First-principles data

| formula | space group | case | functional | remark | result |
|---|---|---|---|---|---|
| Zn3Sn4VP16O48 | No. 3 | - | r²SCAN | - | volume per atom 13.3 Å3/atom |
| PrNi4B | No. 191 | (10-11) surface plane, no spin | RPBE | - | surface energy 1.51 J/m2 |
| rhombohedral LaAlO3 | - | (01-18) surface plane | r2SCAN+rVV10 | - | surface energy 1.87 J/m2 |
| trigonal GeSb4Te7 | - | - | the study of doping limits (r2SCAN+rVV10, against HSE06's band edges) | - | n-type doping limit below the conduction band minimum 0.533 eV; VBM-referenced Fermi energy at the hole-doping limit -0.08 eV |
| Sr8HfZr7O24 | P-1 | - | r2SCAN0 | - | volume per atom 13.7 Å3/atom |
| InGe2Sb | I-42d | (101) surface | PBEsol | - | surface energy 0.59 J/m2 |
| Rb2Sb4S7 | No. 14 | - | HSE06 | - | theoretical Eg (direct) 1.94 eV; theoretical band gap with SOC 1.88 eV |
| MnNiP | No. 189 | - | r2SCAN+rVV10 | - | magnetization M 0.00 Bohr magnetons per atom |
| Ti4AlC2 | No. 63 | - | r²SCAN | - | ΔHf -0.71 eV per atom |
| Zn2As2O7 | No. 12 | - | r²SCAN | - | shear elastic modulus 23 GPa; Young's modulus 66 GPa |
| Al72PO72N23 | No. 156 | - | r²SCAN | - | volume per atom 9.2 Å3/atom |
| Zr4Pt2N | No. 227 | (111) surface plane | r²SCAN | on the Zr3Pt side of (111), O next to Zr, H to Pt and Zr | dissociation barrier of adsorbed H2O (r2SCAN) 0.25 eV; r2SCAN dissociative adsorption energy of H2O (adjacent fragments) -3.27 eV; ETS(H2O dissociation, r²SCAN) -0.935 eV |